DFT results

Ca2PF (space group Pmmn, #59) ((001) biaxial strain, ε = +3%) was studied in r²SCAN+D3(BJ), where its atomic volume equals 21.5 Å^3/atom.